Simulation summary

At the r2SCAN+rVV10 level, the neutral point defect V_La in trigonal La₃FeAl₃Si₂ (space group #157) (relative to the pure elements, supercell of 27 atoms) (remark: doubtful: the cells may be in different spin or electronic states, so their differences needn't come from the stated change) shows a formation energy of 2.7 eV.